DFT results

- AuCu3O2 in R-3m: GGA-PBEsol lowest zone-center optical phonon frequency (negative if imaginary) 65.66 cm⁻¹
- gallium(II) selenide, 2D slab, uniaxial strain of +3% in the sheet plane, transverse to the shortest primitive vector: GGA-PBE lowest zone-center optical phonon frequency (negative if imaginary) 53.42 cm⁻¹